First-principles data

r²SCAN gives orthorhombic La₂Cu₄AsP₂ (No. 20) a mean atomic volume of 18 Å^3/atom.

GGA-PBEsol gives a neutral Pd vacancy (site 3 of 5) in BaCaPd10 (Pmmm) (24-atom cell) an electronic DOS in a window of about ±0.4 eV centered on the Fermi energy of 0.872 states/eV per atom.

GGA-PBEsol predicts that the (010) surface of CaMg3Zn (P21/m) (8.5 Å film) has an E_vac − EF of 3.4 eV.

HSE gives a neutral As vacancy defect (Vac_As) (site 5 of 5) in monoclinic Ga₇P₂As₅ (No. 8) (28-atom cell, chemical potentials of the pure elements) (remark: doubtful: it includes the strain energy of another functional's geometry) an E_f of 3.8 eV.

N12 predicts that the (010) facet of monoclinic Au₅Sn₂Sb₂ (No. 12) (film thickness 8.9 Å) (remark: doubtful: it includes the strain energy of another functional's geometry) has a surface energy of 0.4 J m-2.

HSE gives rhombohedral CrSb₃SeS₇ (No. 160) a total magnetic moment per atom of 0.2 μ_B/atom.

r2SCAN+rVV10 predicts that a 2D sheet of orthorhombic YTeBr (No. 59) (2-layer stack) has a conduction band minimum below the vacuum level of 4.0 eV.

r²SCAN predicts that vanadium on the W site in orthorhombic Zr₃WN₆ (No. 36) (substituted fraction x = 1/4) has a substitutional energy of 0.3 eV.